When Ru$_{2}$ZnSr$_{6}$O$_{12}$ in C2/m is calculated with r²SCAN + SOC, the Ru orbital moment for magnetization along [1 0 0.64] is -0.012 Bohr magnetons and the orbital magnetic moment of ruthenium with spins along the b axis is -0.012 Bohr magnetons. When VTl$_{2}$RbCl$_{5}$ in Immm is calculated with r²SCAN + SOC, the orbital magnetic moment of vanadium with spins along [104] is -0.026 Bohr magnetons and the V orbital moment for magnetization along [1 0 −0.03] is -0.028 Bohr magnetons.